Simulation summary

formula  symmetry  system  theory  average volume per atom [Å3/atom]
Hf3GeO8  C2/m  -  MACE-MPA-0+D3(BJ) (machine-learned potential)  12
LaMnCuIr2As12  P-1  -  GGA-PBE  19
GaY2As3  Cmcm  at 6 GPa  MACE-MPA-0 (machine-learned potential)  25
VTaSi2  Pmmm  -  PET-MAD-S 1.6 (machine-learned potential)  14